Within GGA-PBEsol, FrLaO2 (P6_3/mmc) (on the lattice of FrYO2) is found to have a lowest ω_opt(Γ) (< 0 if imaginary) of 38.82 cm⁻¹, a mean high-frequency relative permittivity of 4.712, a n∞ (orientational average) of 2.171 and a refractive index difference ne − no of -0.082. Within SG4, Rb3SeO4H (P-43m) (on the lattice of Cs3SeO4H) (remark: without LO-TO splitting) is found to have a highest Γ-point phonon frequency of 798 cm⁻¹. HfTaPdSb3 (I2_12_12_1) was studied in PET-MAD-S 1.6 (machine-learned potential), where its vt (polycrystal) equals 2.110 km s⁻¹ and its elastic Debye temperature θD equals 254.1 K. SrAl2Se4 (P4/nbm) was studied in GGA-PBEsol, where its density equals 4.194 g/cm^3, its avg. NN distance rNN equals 2.521 Å, its a-axis length equals 7.664 Å, its lattice parameter c equals 6.167 Å and its mean nearest-neighbour (NN) distance of selenium for a coordination number of 2 equals 2.406 Å. Ga2AlAs3 (P3m1) was studied in MACE-MPA-0 (machine-learned potential) (remark: without LO-TO splitting), where its highest Γ-point phonon frequency equals 332 cm⁻¹. Within r2SCAN meta-GGA, CsAg2TlCl4 (P2/m) (remark: doubtful) is found to have a hole effective mass (harmonic mean over directions) of 1.447 m_0. Within GGA-PBEsol, Sr2SiO4 (Fddd) is found to have an isotropic shear modulus μ (Hill approximation) of 30.78 GPa, an isotropic Young's modulus in the Voigt–Reuss–Hill (VRH) scheme of 82.99 GPa, a Poisson's ratio (Hill) of 0.348, a polycrystalline longitudinal sound velocity of 5.570 km s⁻¹ and a vt (polycrystal) of 2.690 km s⁻¹. rhombohedral Ca3SiO5 (R3m) (+0.5% uniaxial strain along [0001]) was studied in r2SCAN meta-GGA, where its ε(0) equals 10.